1. ordered K0.5Li0.5TaO3 [Fm-3m, #225]: PBEsol Hill-averaged shear modulus G_H 119.9 GPa, Young's modulus (Voigt–Reuss–Hill average) 301.4 GPa, Γ-point frequency of the computational cell's topmost phonon branch 955.6 cm-1, Poisson's ratio (Hill) 0.257, longitudinal wave velocity of the polycrystalline aggregate 7.383 km s⁻¹, polycrystalline transverse sound velocity 4.221 km s⁻¹
2. KNa2P [R3m, #160]: PBEsol Hill-averaged shear modulus G_H 9.45 GPa, Young's modulus (Voigt–Reuss–Hill average) 23.55 GPa, elastic stiffness coefficient c11 45.52 GPa, elastic stiffness coefficient c12 16.11 GPa, elastic stiffness coefficient c13 2.47 GPa, elastic stiffness coefficient c33 21.18 GPa
3. ordered K0.5Rb0.5IBr0.5Cl0.5 [P1, #1]: PBEsol Hill-averaged shear modulus G_H 3.85 GPa, Young's modulus (Voigt–Reuss–Hill average) 10.31 GPa, Γ-point frequency of the computational cell's topmost phonon branch 187.2 cm-1, excess enthalpy over a mechanical mixture of Cm Rb2I2BrCl and Cm K2I2BrCl 2.681 meV atom⁻¹, Poisson's ratio (Hill) 0.339, longitudinal wave velocity of the polycrystalline aggregate 2.160 km s⁻¹
4. ordered HfSn0.5Si0.5O4 [Cmm2, #35]: MACE-MPA-0 (machine-learned potential) Hill-averaged shear modulus G_H 106.3 GPa, Young's modulus (Voigt–Reuss–Hill average) 271.8 GPa, Poisson's ratio (Hill) 0.279, longitudinal wave velocity of the polycrystalline aggregate 6.713 km s⁻¹, polycrystalline transverse sound velocity 3.718 km s⁻¹, θ_D from the mean sound velocity 548.4 K
5. ordered Ba0.5Sr0.25Ca0.25 [F-43m, #216]: MACE-MPA-0 (machine-learned potential) Hill-averaged shear modulus G_H 4.63 GPa, Young's modulus (Voigt–Reuss–Hill average) 12.12 GPa, elastic stiffness coefficient c11 12.22 GPa, elastic stiffness coefficient c12 9.75 GPa, elastic stiffness coefficient c44 10.26 GPa, Poisson's ratio (Hill) 0.309
6. MgZn2SeTeS [Cm, #8]: r²SCAN Hill-averaged shear modulus G_H 23.66 GPa, Young's modulus (Voigt–Reuss–Hill average) 62.26 GPa, Poisson's ratio (Hill) 0.316, longitudinal wave velocity of the polycrystalline aggregate 4.460 km s⁻¹, polycrystalline transverse sound velocity 2.314 km s⁻¹
7. Cd2SnS2Se [P3m1, #156]: r²SCAN Hill-averaged shear modulus G_H 29.07 GPa, Young's modulus (Voigt–Reuss–Hill average) 76.54 GPa, elastic stiffness coefficient c11 108.2 GPa, elastic stiffness coefficient c12 51.49 GPa, elastic stiffness coefficient c13 51.03 GPa, elastic stiffness coefficient c33 102.4 GPa
8. GaBiS2 [P2/c, #13]: PET-OMat-S (machine-learned potential) Hill-averaged shear modulus G_H 21.05 GPa, Young's modulus (Voigt–Reuss–Hill average) 57.00 GPa, Poisson's ratio (Hill) 0.354, longitudinal wave velocity of the polycrystalline aggregate 3.908 km s⁻¹, polycrystalline transverse sound velocity 1.858 km s⁻¹, θ_D from the mean sound velocity 217.7 K
9. Cd2Mg4S3Se3 [P3m1, #156]: PET-MAD-S 1.6 (machine-learned potential) Hill-averaged shear modulus G_H 18.14 GPa, Young's modulus (Voigt–Reuss–Hill average) 48.83 GPa, elastic stiffness coefficient c11 78.47 GPa, elastic stiffness coefficient c12 44.10 GPa, elastic stiffness coefficient c13 35.63 GPa, elastic stiffness coefficient c33 88.09 GPa
10. Lu2FeZnO6 [R-3, #148]: MACE-MPA-0 (machine-learned potential) Hill-averaged shear modulus G_H 42.34 GPa, Young's modulus (Voigt–Reuss–Hill average) 112.9 GPa, elastic stiffness coefficient c11 225.1 GPa, elastic stiffness coefficient c12 130.7 GPa, elastic stiffness coefficient c13 54.69 GPa, elastic stiffness coefficient c33 142.4 GPa
11. Zn3InAlSe6 [R3, #146]: PBEsol Hill-averaged shear modulus G_H 22.73 GPa, Young's modulus (Voigt–Reuss–Hill average) 58.02 GPa, elastic stiffness coefficient c11 72.33 GPa, elastic stiffness coefficient c12 30.77 GPa, elastic stiffness coefficient c13 22.03 GPa, elastic stiffness coefficient c33 95.43 GPa
12. ZrAuIn [P63mc, #186]: SevenNet-l3i5 (machine-learned potential) Hill-averaged shear modulus G_H 22.87 GPa, Young's modulus (Voigt–Reuss–Hill average) 62.61 GPa, elastic stiffness coefficient c11 150.4 GPa, elastic stiffness coefficient c12 104.5 GPa, elastic stiffness coefficient c13 70.81 GPa, elastic stiffness coefficient c33 64.37 GPa